With WC, we obtain for Mn2Al5Cd7 in C2, No. 5 a total magnetic moment per atom of 0.3 μB per atom. With r²SCAN, we obtain for a thin film exposing the (0001) face of V3Ru2Fe2 (about 12 Å thick (on the ordered crystal's own axes), with Cu for the outermost Fe) (remark: doubtful: the cells may be in different spin or electronic states, so their differences needn't come from the stated change) a total magnetic moment per atom of 0.3 μB per atom. With HSE, we obtain for Fe4Al3Si in P4/mmm a total magnetic moment per atom of 0.2 μB per atom. With PBEsol+SOC, we obtain for Mn2As2O7(110) in C2/m, No. 12 (15.7 Å film) (remark: not the ground state) a total magnetic moment per atom of 0.9 μB per atom.